Calculated properties

In experiments on CuSCN (phase not stated), the density is 2.846 g/cm³. Within DFT-r2SCAN, 2H beta-CuSCN is found to have a density of 2.98 g/cm3, an energy above the lowest-energy combination of other phases of 282 meV/atom and a cohesive energy per atom of 4.68 eV atom⁻¹.
K2AgCuF6 (#146) was studied in DFT-r2SCAN, where its density equals 3.93 g/cm3, its energy above the lowest-energy combination of other phases equals 77 meV/atom and its cohesive energy per atom equals 3.54 eV atom⁻¹.
Within DFT-r2SCAN, AuCrO2 (#166) is found to have a density of 9.71 g/cm3, an energy above the lowest-energy combination of other phases of 49 meV/atom and a cohesive energy per atom of 4.74 eV atom⁻¹.
Ba2CrOsO6 (#194) was studied in r²SCAN+U, where its density equals 7.73 g/cm3 and its energy above the lowest-energy combination of other phases equals 37 meV/atom.
I3Br (#25) (spin polarization neglected) was studied in r²SCAN+rVV10, where its density equals 4.13 g/cm3 and its cohesive energy per atom equals 1.41 eV atom⁻¹.
LiNiPd2 (#99) was studied in DFT-r2SCAN, where its density equals 8.78 g/cm3, its energy above the lowest-energy combination of other phases equals 83 meV/atom, its cohesive energy per atom equals 3.78 eV atom⁻¹ and its DOS(E_F) equals 0.46 per eV per atom.
Within DFT-PBE, CsOs2O6 (Fd-3m) is found to have a density of 7.53 g/cm3, an energy above the lowest-energy combination of other phases of -58 meV/atom, a cohesive energy per atom of 5.27 eV atom⁻¹ and a DOS(E_F) of 0.31 per eV per atom.
Al2B2P2O11 (#8) was studied in DFT-PBE, where its density equals 1.39 g/cm3, its energy above the lowest-energy combination of other phases equals 42 meV/atom and its cohesive energy per atom equals 6.08 eV atom⁻¹.
Within DFT-r2SCAN, CsLiCd5O6 (#8) is found to have a density of 5.97 g/cm3, an energy above the lowest-energy combination of other phases of 70 meV/atom and a cohesive energy per atom of 3.17 eV atom⁻¹.
SrSmFeO4 (Aem2) was studied in r²SCAN+U, where its density equals 6.43 g/cm3 and its energy above the lowest-energy combination of other phases equals 22 meV/atom.
WMn2Co4Si (#123) was studied in DFT-r2SCAN, where its density equals 9.73 g/cm3, its cohesive energy per atom equals 4.98 eV atom⁻¹ and its DOS(E_F) equals 0.42 per eV per atom.
Within DFT-PBE, Li2ScCu2Al (#38) (spin polarization neglected) is found to have a density of 3.64 g/cm3, a cohesive energy per atom of 3.20 eV atom⁻¹ and a DOS(E_F) of 0.46 per eV per atom.
Within DFT-r2SCAN, VMo2C2 (#8) is found to have a density of 7.95 g/cm3, an energy above the lowest-energy combination of other phases of 52 meV/atom, a cohesive energy per atom of 6.51 eV atom⁻¹ and a DOS(E_F) of 0.45 per eV per atom.
Within r²SCAN+rVV10, BaAgAl2Ge (#129) is found to have a density of 5.37 g/cm3, an energy above the lowest-energy combination of other phases of 87 meV/atom, a cohesive energy per atom of 3.72 eV atom⁻¹ and a DOS(E_F) of 0.39 per eV per atom.
Within DFT-PBE, KMn2F6 (#225) is found to have a density of 3.27 g/cm3, an energy above the lowest-energy combination of other phases of -8 meV/atom, a cohesive energy per atom of 4.29 eV atom⁻¹ and a DOS(E_F) of 0.15 per eV per atom.
In the lab, FeSe (P4/nmm) shows a density of 6.7 g/cm³ (300 K) and a cohesive energy of 707 kJ/mol (heats of formation). beta-FeSe (P4/nmm) was studied in r²SCAN+rVV10, where its density equals 5.33 g/cm3 and its cohesive energy per atom equals 4.20 eV atom⁻¹.